Simulation summary

We ran DFT-r2SCAN on Ru substituting for Al at the coincidence interface of NiAl(110) with N-terminated wurtzite AlN(0001̄) (preferred site, area per solute 0.93 nm², surface cell ratio 8:11, relative rotation 12.4°, residual AlN strain 3.7% / -2.7%) (remark: an idealized interface, with no sites tried inside the AlN) and found that its shortest Ru-Al distance from the solute is 2.47 Å, its shortest Ru-Ni distance from the solute is 2.48 Å, its Bader charge of the Ru solute is -1.40 e, its Hirshfeld magnetic moment of the Ru solute is 0.00 μB and its Voronoi volume of the Ru solute is 12.8 Å³.